compound  space group  theory  G [GPa]  Young's modulus of elasticity [GPa]
rhombohedral ordered Hg₀.₂Zn₀.₈Se  #160  r2SCAN+rVV10  25  65
monoclinic Tb₃GaTe₂  #12  r²SCAN  36  89